DFT results

Q: What does r²SCAN-D4//ωB97X-D3(BJ) give for the gas-phase dissociative electron attachment e⁻ + SiCl3(Me-amd) → SiCl3⁻ + Me-amd (Me-amd: N,N'-dimethylacetamidinato) (remark: not checked against measurements)?
A: The thermochemical onset at 0 K is 1.29 eV.

Q: What does B2GP-PLYP-D3(BJ)//ωB97X-D3(BJ) give for the gas-phase dissociative ionization e⁻ + YCl → Y + Cl⁺ + 2 e⁻ (remark: not checked against measurements; an atom's spin-orbit lowering may be too small)?
A: The thermochemical onset at 0 K is 18.19 eV.